Calculated properties

Task: estimate the r2SCAN+D3(BJ) result for C₁₈H₁₂N₄ [P1̄, No. 2].
Answer: theoretical band gap 1.65 eV

Q: What does HSE give for Bi₃Cd₄Cs [P4/mmm, No. 123] (uniaxially strained by +1.2% along [110])?
A: The theoretical band gap is 0.00 eV.

Q: What does GGA-PBEsol give for Hf2FeCo2 [Immm]?
A: The theoretical band gap is 0.00 eV.

Q: What does r²SCAN give for InSc2Al4N7 [R3m] (+2% biaxial strain in the (0001) plane, other dimensions held)?
A: The theoretical band gap is 1.96 eV.

Q: What does HSE give for As₃Ga₅InSb₃ [Pmm2, No. 25]?
A: The theoretical band gap is 0.00 eV.

Task: estimate the r2SCAN+rVV10 result for Ir2PtNi [P4/mmm].
Answer: theoretical band gap 0.00 eV

Task: estimate the GGA-PBEsol result for Sc₅SiTe₄ [I4/m, No. 87].
Answer: theoretical band gap 0.00 eV

Task: estimate the PBEsol+SOC result for As₂MnNiSr [I4̄m2, No. 119].
Answer: theoretical band gap 0.00 eV

Task: estimate the rVV10 result for CCdCr₂ [Cm, No. 8] (magnetic configuration: parallel).
Answer: theoretical band gap 0.00 eV

Task: estimate the r²SCAN result for Cu₂Ni₅V [I4/mmm, No. 139].
Answer: theoretical band gap 0.00 eV

Q: What does HSE06@PBE give for GeHfO₈Si₂ [P3, No. 143] (ε_biax = -1.6% in the (0001) plane)?
A: The theoretical band gap is 6.46 eV.

Q: What does GGA-PBEsol give for CaLaYCu6 [P6/mmm]?
A: The theoretical band gap is 0.00 eV.

Task: estimate the HSE result for Na₃AsS₄ (sodium thioarsenate) [Pmn2₁, No. 31].
Answer: theoretical band gap 3.51 eV

Task: estimate the r²SCAN result for Al5N3Sb2 [I4/mmm].
Answer: theoretical band gap 0.00 eV

Q: What does HSE12s give for Zn₃Sb₂ (trizinc diantimonide) [P3̄m1, No. 164]?
A: The theoretical band gap is 0.00 eV.

Task: estimate the HSE03 result for Zr3Ru3Si2Ge [P-6].
Answer: theoretical band gap 0.00 eV

Q: What does HSE give for Cs2AgCuBr6 [I4/mmm] (+3% biaxial strain in the (001) plane, other dimensions held) (remark: doubtful)?
A: The theoretical band gap is 0.58 eV.

Task: estimate the r²SCAN result for Al₇Bi₃P₂Sb₂ [Cm, No. 8].
Answer: theoretical band gap 0.49 eV

Task: estimate the HSE06+D3 result for C₁₀H₁₀Fe [P2₁/c, No. 14] (under 4 GPa pressure).
Answer: theoretical band gap 4.91 eV

Task: estimate the LDA result for C₁₀H₁₀Br₂N₂Pd [C2/m, No. 12] (ε_biax = -3% in the (100) plane).
Answer: theoretical band gap 1.93 eV

Task: estimate the PBEsol+DMFT result for CsLaNaO₆Ru [F4̄3m, No. 216].
Answer: theoretical band gap 0.00 eV

Task: estimate the LDA result for C₄H₆O₂Se₂ [P1̄, No. 2] (lattice fixed to that of C₄H₆O₂S₂).
Answer: theoretical band gap 1.57 eV

Q: What does GGA-PBEsol give for Li3AcSb2 [P-3m1] (on the lattice of Li3AcBi2)?
A: The theoretical band gap is 0.27 eV.

Q: What does HSE give for Al₄Pt₂Ru [R3m, No. 160]?
A: The theoretical band gap is 0.00 eV.

Task: estimate the PBE0 result for Cu₃InS₄Sr [Ama2, No. 40].
Answer: theoretical band gap 2.62 eV

Task: estimate the DD-r2SCANH result for C6H28N6S6Sn2 [P-1].
Answer: theoretical band gap 5.18 eV

Q: What does r2SCAN+D3(BJ) give for carbon dioxide phase III (uniaxially strained by +2.4% along [100])?
A: The theoretical band gap is 7.21 eV.

Q: What does rev-vdW-DF2 give for Pt₃SnTe₈ [P3̄m1, No. 164] (ε_biax = +2% in the (0001) plane)?
A: The theoretical band gap is 0.00 eV.

Q: What does LDA give for KOsAlH6 [P312]?
A: The theoretical band gap is 2.26 eV.

Task: estimate the HSE12s result for GaY [Cmcm, No. 63] (uniaxially strained by -2% along [100]).
Answer: theoretical band gap 0.00 eV

Q: What does HSE give for VTe [Cmcm]?
A: The theoretical band gap is 0.36 eV.

Q: What does GGA-PBEsol give for AsC₂Hf₄Mg [P6̄m2, No. 187] (uniaxially strained by +1.6% along [0001])?
A: The theoretical band gap is 0.00 eV.